First-principles data

| Crystal | Method | Remark | Electron barrier [eV] | Hole barrier [eV] |
|---|---|---|---|---|
| CaZrO3 (010) with a TiAl (110) overlayer | r²SCAN+rVV10 with HSE06 band edges | this method failed a lab check: a barrier's change between two metals on one substrate | 1.40 | 4.23 |
| P63/mmc Nb2GaC(0001) on P-3m1 SrMg2As2(10-11) | r²SCAN+rVV10 with HSE06 band edges | this method failed a lab check: a barrier's change between two metals on one substrate | 0.26 | 1.60 |